Simulation summary

With r²SCAN with spin–orbit coupling, we obtain for Al1 Ti2 V1 [No. 63] a Ti orbital moment for magnetization along the c axis of -0.002 Bohr magnetons, a V orbital moment for magnetization along the c axis of -0.022 Bohr magnetons, a Ti orbital moment for magnetization along the b axis of -0.002 Bohr magnetons and a V orbital moment for magnetization along the b axis of -0.022 Bohr magnetons.
With DFT (r2SCAN), we obtain for Sr5CaZn6 [Cmmm] a cell volume per atom of 28.4 Å^3/atom.
With DFT (r2SCAN), we obtain for Cu1 F1 O3 Ta1 [No. 2] a valence-band separation Ev1 − Ev2 within the VBM spin channel of 0.07 eV.
Calculations on In2 La5 Sn2 [No. 64] with DFT (r2SCAN) yield a volume magnetization μ0M of 0.060 T and a spin polarization at the Fermi level of 5 %.
With DFT (r2SCAN), we obtain for La3Ni3Sn [P63/m] an E_f of -0.47 eV per atom.
Calculations on NaYP4O12 [P21/c] with DFT (r2SCAN) yield an E above hull of 0.0 meV atom⁻¹, a cohesive energy of 5.59 eV per atom and a calculated density of 3.14 g/cm³.
Calculations on Co1 O8 S2 [No. 1] with r²SCAN+U yield an average atomic basin volume of cobalt from Bader analysis of 7.7 Å^3, an average atomic basin volume of sulfur from Bader analysis of 3.5 Å^3 and an average atomic basin volume of oxygen from Bader analysis of 15.2 Å^3.
With r²SCAN+U, we obtain for F6 Mo1 Tl3 [No. 166] a basal-plane hole effective mass of 25 m₀ and a hole effective mass along the c axis of 7.1 m₀.